Simulation summary

The S_O defect in Dy2O3 (space group No. 206) was studied in DFT-HSE06, where its distance from the S atom to its nearest neighbour, Dy (charge 0) equals 2.48 Å, its displacement of the S atom from the lattice site (charge 0) equals 0.40 Å, its distance from the S atom to its nearest neighbour, Dy (charge -1) equals 2.49 Å and its displacement of the S atom from the lattice site (charge -1) equals 0.41 Å.